First-principles data

When a neutral Fe-on-Co antisite in Fe4Co [I4/m] (25-atom cell) is calculated with GGA-PBE, the density of states within about 0.4 eV of the Fermi energy is 0.751 states/eV per atom, the spin polarization P close to the Fermi level is 6.93 %, the net μ_spin per cell is 58.09 Bohr magnetons and the maximum atom-resolved spin moment is 2.532 Bohr magnetons.

We ran revPBE+D3(BJ) on the (100) surface of In5P4As [I-4m2] (4.2 Å film) (remark: doubtful: it includes the strain energy of another functional's geometry) and found that its surface formation energy is 0.72 J m⁻².

We ran GGA-PBEsol on the Sc₂Ni₂SnTe(112̄0) surface [R3m] (slab thickness = 6.4 Å) and found that its theoretical energy gap is 0.00 eV.

When CdCl2-type CdBr₂ is calculated with PBE+D3(BJ), the unit-cell parameter a is 3.998 angstrom, the c-axis lattice parameter is 18.92 angstrom, the density is 5.178 g/cm^3, the average nearest-neighbor distance ⟨d_NN⟩ is 2.795 angstrom and the mean nearest-neighbour (NN) distance of bromine for a coordination number of 3 is 2.795 angstrom. Measurements on it find a = 3.965, c = 18.7 Å (trigonal) and a density of 5.2 g/cm³ (298 K).